Calculations on hydrolysis of the In–P bond in the InP cluster model InCl₂(H₂O)-PH₂ by H2O in aqueous solution (hydrolytic cleavage in neat water with 3 additional explicit waters) with r2SCAN-D4/SMD//B3LYP-D4 (remark: this method missed its lab check; the change with temperature is unreliable; the metal has fewer neighbors than in many solids, so may react far more easily than its film; the metal may hold too few waters; ωB97M-V's barriers on metals are below measured ones) yield a log10(k_Eyring/s⁻¹) per bond at 80 °C in pure water of 2.2 and a log10(k_Eyring/s⁻¹) per bond at 160 °C in pure water of 2.5.

Calculations on the aqueous cleavage of the Si-O bond of Si(OH)2-O in the ring Si(OH)2O(Si(OH)2O)2 (a cluster model of strained SiO2) by F⁻ (explicit solvation by 3 further H2O, 1 mol dm⁻³ etchant, by an associative mechanism) with LC-ωPBE-D3(BJ)/SMD//B3LYP-D4 (remark: this method missed its lab check; the change with temperature is unreliable) yield a log10 of the pseudo-first-order Eyring rate constant per bond in s⁻¹ at 80 °C and 1 mol/L etchant of 3.2.